* monoclinic hafnium oxide, Al(Hf)–Nb(Hf) complex, charge +1, spin 1/2, about C1 symmetry, nucleus: Hf with 7 O at 2.03 to 2.32 Å, 2.32 Å from the atom with the most spin: DD-PBE0 on HSE06 geometries (remark: a lower, rearranged state exists) local spin population from Voronoi analysis -0.009 electrons
* 4H-silicon carbide, point defect Pt(Si), 4H polytype, charge -1, spin 3/2, on the hexagonal site of Si, about C3v symmetry, nucleus: Si with 4 C at 1.87 to 1.89 Å, 6.19 Å from the atom with the most spin, mean of 3 alike: r2SCAN on HSE06 geometries local spin population from Voronoi analysis 0.004 electrons